Co2NiPtSi8 in I4/mmm; DFT (PBE) (remark: doubtful: it includes the strain energy of another functional's geometry); energy of mixing ΔE_mix (reference states: CoNiSi4 and CoPtSi4, both in space group P4/mmm): 9.497 meV per atom